The (20-1) surface of Nb2O5 (space group C2/m) was studied in DFT-r2SCAN, where its r2SCAN molecular adsorption energy of H$_2$ equals -0.06 eV.